- the product complex of the gas-phase ligand exchange RuF5 + SiCl4 → RuClF4 + SiCl3F, quartet: PW6B95-D3(BJ)//ωB97X-D3(BJ) (remark: not checked against measurements) ΔH_298 with respect to the isolated reactants -158.1 kJ mol⁻¹
- pristine (110) facet of InP, reaction AsH2C(CH3)3(g) → AsHC(CH3)3* + H* (dissociative adsorption; AsHC(CH3)3 goes to the In atom and H to the P atom) at two top atoms that face each other across a trough (bare In and bare P), calculated in a cell of 1.47 square nanometers: HSE06-D3(BJ)//r2SCAN+rVV10 (remark: its k-points omit Γ, so the gap may be too wide) calculated E_gap (thin slab, incl. surface states, before reaction) 2.37 eV, slab HOMO energy vs. vacuum before reaction -5.83 eV, position of the initial slab's lowest empty electronic state relative to E_vac -3.46 eV, calculated thin-slab band gap including surface states at the transition state 2.22 eV, calculated thin-slab band gap including surface states with the products adsorbed 2.14 eV
- clean (0001) surface of hexagonal La2O3, Si atom (in Cl3Si; bonded to 3 Cl, and to O of the surface) of reacted SiCl4 (split into Cl3Si (on La and O) and Cl (on La)), coverage 0.83 × 10¹⁴ cm⁻²: r2SCAN ΔSCF on r2SCAN+rVV10 geometries (remark: its lab check passed, but had no case like this; other products may be lower; a little less sure, as it converged slowly) E_B(Si 2p3/2) (adsorbate-free surface E_vac = 0, calibrated to one experimental line) 108.19 eV
- sphalerite (ZnS), H_{i}: DFT-r2SCAN r_min(H–S), charge state q = +1 1.35 Å
- monoclinic InGaZnO4 (P2/m, No. 10), Li_{Zn}–Al_{Zn}, Ga/Zn row ordering, +1 charge state, spin-1/2, near-C1 symmetry: DD-PBE0 on HSE06 geometries total spin population on the Al atoms 0.00 electrons, total spin population on the Ga atoms -0.02 electrons, total spin population on the In atoms 0.00 electrons, total spin population on the Li atoms 0.00 electrons, total spin population on the O atoms 1.02 electrons, total spin population on the Zn atoms 0.00 electrons
- a free-standing (10-10) film of 6 cation layers cut from wurtzite (P63mc) ZnO, 2×1 cell, bare, doped with 1 In for Zn and 1 N for O per 34 Å² cell, dopants in the second cation layer: r2SCAN+rVV10 (remark: not checked against measurements) solution energy (taking up bixbyite In2O3 and NH3 and giving off wurtzite ZnO and H2O) 2.089 eV per In, Δ(E_vac,near − E_vac,far) on doping (faces near to and far from the dopants) 0.00 eV
- α-SnO (P4/nmm), F on O's site next to interstitial H, charge +2, C1 symmetry, local vibrational mode: the 3rd highest of 3, a bend or wag of H across its bond to O: RPBE at r2SCAN's lattice harmonic vibrational frequency (72-site supercell, single k-point) 769 1/cm
- polar orthorhombic (Pca21) Hf0.25Zr0.75O2 with Sc on 12.5% of the cation sites and compensating vacancies on 3.12% of the O sites, stress-free, one SQS (Zr21Hf7Sc4O62), homogeneous switching, polar layers become spacers and spacers become polar: HSE06 on r2SCAN+rVV10 geometries calculated bandgap energy (at the transition state) 5.36 eV
- w-AlN, S_{N}–S_{N}, charge -1, spin 1/2, about Cs symmetry, nucleus: N with 4 Al at 1.85 to 1.91 Å, 3.25 Å from the atom with the most spin: r2SCAN on HSE06 geometries (remark: in a test radical the isotropic part was over 25% off the all-electron value) a_iso(¹⁴N) 34.0 MHz, ¹⁴N anisotropic hyperfine constant b (A∥ = a + 2b) 2.31 MHz
- adsorbate-free Pt(111) surface, ordered monolayer of the alkyne C10H18 (R-C≡CH → RCC* + ½ H2, R = octyl), 5 molecules/nm², 1 per cell: BEEF-vdW on rev-vdW-DF2 geometries (remark: this kind of calculation missed its lab check; such changes were mostly too negative) ΔWF upon coating -2.15 eV
- Gd-doped wurtzite GaN with Gd on 33.3% of cation sites, (0001) film, 0% biaxial strain, one Ga32Gd16N48 SQS, lowest-barrier unconstrained switching path found, 48 f.u.: DFT-PBEsol (remark: not checked against measurements) ferroelectric switching energy barrier 47.8 meV per formula unit
- alpha-quartz SiO2, V_{O}–F_{O}, μ_tot(q = 0) = 1 μB, μ_tot(q = -1) = 0 μB, q = 0 in a metastable atomic configuration: DD-r2SCAN (remark: it has rearranged away from the named sites) (0/1-) thermodynamic transition level above the valence band edge 6.27 eV, (0/1-) thermodynamic transition level below the conduction band edge 4.31 eV
- the aqueous cleavage of the Si-H bond of Si(SiH3)2(OH)-H (a cluster model of silicon) by OH⁻ with N(CH3)4⁺, 3 further explicit waters, etchant at 1 mol/L, its parts already together, associative path: ωB97M-V/SMD//B3LYP-D4 (remark: this method missed its lab check; no saddle was found, so a constrained structure stands in for it) free energy of the second transition state (Si–H bond breaking) relative to the isolated reactants at 25 °C 38.4 kJ mol⁻¹
- amorphous mixed oxide of indium, gallium and zinc in the atomic proportions 10:1:1, O atom (bonded to 4 In; 3.97 Å from the defect) at interstitial H (charge -1; as H on metal; nearest metals In at 1.8 Å, Zn at 2.2 Å, In at 2.8 Å, In at 3.2 Å and In at 3.2 Å): LAK on r2SCAN geometries (remark: such values missed their lab check; a learned potential made the glass; usually not the lowest form at this charge; includes a lasting rearrangement of the glass) C_Q(¹⁷O) -2.07 MHz
- gaseous BMe(OMe)2, name: dimethoxy(methyl)borane: binary-encounter-Bethe (BEB) theory on Hartree-Fock orbitals with an ωB97M-V threshold (remark: this method missed its lab check) maximum total electron-impact ionization cross section 12.8 Å²
- hexagonal NbN (P-6m2, No. 187), Sn_{N}, Δμ_i ≤ 0 and vacancy E_f ≥ 0 as the only bounds on the rich limits, no limits from other compounds: optB86b-vdW on r2SCAN geometries (remark: not checked against measurements) solution energy of Sn under Nb-rich conditions, relative to bulk Sn 8.45 eV, solution energy of Sn under N-rich conditions, relative to bulk Sn 11.12 eV
- MgO (Fm-3m), Al on Mg's site next to Ti on Mg's site, charge 0, spin 3/2, about C2v symmetry, nucleus: Ti with 6 O at 2.23 to 2.24 Å, part of the defect and with the most spin: DD-PBE0 on HSE06 geometries (remark: transition-metal guests' couplings missed their lab check; much of the isotropic part may be the PAW potential's error; the orbital term is left out, and may be large) ⁴⁷Ti Fermi contact term a_iso 29.9 MHz
- amorphous indium-gallium oxide (1:2 In:Ga), 13 O atoms (those within 4 Å of the defect) at an O vacancy holding one H (charge +1; as H on metal; the missing O was bonded to 3 Ga; nearest metals Ga at 1.9 Å, Ga at 2.3 Å, Ga at 2.7 Å, Ga at 2.9 Å and Ga at 2.9 Å): DFT-r2SCAN (remark: not checked against measurements; a learned potential made the glass; without the cell's charged background, about 0.2 eV higher per unit of positive charge) average initial-state O 1s core-level binding energy shift relative to the same atoms in the defect-free structure 0.06 eV
- yttrium aluminum garnet (Y3Al5O12), vanadium at the Al position, Wyckoff 16a site with 6 O neighbours, mean distance 1.92 Å, chemical potentials set to the elemental phases: DFT-HSE06 (remark: a hybrid suits this metal reservoir poorly; not checked against measurements) defect formation energy with E_F halfway between the VBM and CBM 0.84 eV, defect charge state q (E_F at midgap) 0.00 e, formation energy at the VBM for charge state +2 -3.24 eV, formation energy at the VBM for charge state +1 -1.93 eV, formation energy at the VBM for charge state 0 0.84 eV, formation energy at the VBM for charge state -1 5.91 eV
- bilayer of H-MoSTe (S-Mo-Te from the bottom) in AbA AcA stacking, stacking notation starts at the bottom, capitals mark anions: optB86b-vdW (remark: not checked against measurements; rough, as the gap is nearly or fully closed; sensitive to the choice of valence shells) ΔE_tot w.r.t. AbA BaB stacking 81.21 meV per unit cell, spacing of the atomic planes bounding the van der Waals gap 3.802 Å
- shorted capacitor of tetragonal (P4mm) BaTiO3 (001) between Ru(0001) electrodes, 11 cation planes thick, ending in BaO, hcp Ru strained to fit the film, single domain: r2SCAN+rVV10 (remark: the same calculation in HSE06 missed its lab check; an interface reacted) electron barrier height for polarization directed away from the interface 0.54 eV, electron Schottky barrier height with polarization pointing toward the interface 0.72 eV, p-type SBH (polarization away from the interface) 1.69 eV, hole barrier height for polarization directed toward the interface 1.51 eV
- hydroxylated α-Al2O3(0001) surface with 15.3 bridging OH groups per nm², C atom (in C2H6Ga; bonded to 3 H and Ga; one of 2 alike) of the adsorbed product of the step O-H* + GaMe3 → O-GaMe2* + CH4, coverage 0.73 × 10¹⁴ cm⁻²: HSE06 ΔSCF on r2SCAN+rVV10 geometries (remark: not checked against measurements; the product may have lower forms) C 1s core-level shift relative to C bonded to 3 H and Ga in gas-phase GaMe3 -1.99 eV
- bare m-HfO2(-111) surface, surface Hf atom (bonded to 6 O, and to N of the adsorbate; 1.1 Å below the adsorbate-free surface's top heavy atom) beside intact adsorbed HNMe2, coverage 0.76 × 10¹⁴ cm⁻²: r2SCAN ΔSCF on r2SCAN+rVV10 geometries (remark: its lab check passed, but had no case like this; its calibration, in a metal, may not carry over; less sure for a transition metal in a compound) E_B(Hf 4f7/2) (adsorbate-free surface E_vac = 0, calibrated to one experimental line) 21.74 eV
- c-Si, Pt_{Si}–In_{Si}, global-minimum configuration found for each charge state: DFT-r2SCAN relaxation volume ΔV_rel of the 0 charge state 10.3 Å³, lowest (most negative or least positive) strain derivative of the formation energy among defect orientations, (001) biaxial tension, q = 0 -118 meV/%, max. slope of formation energy vs. (001) biaxial tensile strain across orientational variants of the defect, charge 0 -59 meV/%, rate of change of the formation energy with uniaxial-stress tensile strain along [110], q = 0, lowest value over orientations -108 meV/%, dE_f/dε for uniaxial stress ∥ [110] (ε > 0 in tension, q = 0, max. over orientations) -2 meV/%